crystal; case; method; remark; ω_harm [cm^-1]
(101)-oriented alpha-cristobalite SiO₂ with 4.9 Q3 Si-OH surface sites per nm²; band of the O-H stretch of hydrogen-bonded OH bonded to Si (one mode per cell) at the reacting site after the step O-H* + Hf(OEt)4 → O-Hf(OEt)3* + EtOH, 1.6 nm² cell; DFT-PBEsol; "such values missed their lab check in r2SCAN+rVV10; the product may have lower forms"; 2787